DFT results

| Compound | Space group | Theory | Remark | Mixing energy relative to GeSi2N4 and PbSi2N4 in the Pm structure [meV per atom] |
|---|---|---|---|---|
| PbGeSi4N8 | #6 | GFN1-xTB (tight binding) | doubtful: the cell and its end members may not have kept one structure | -9.756 |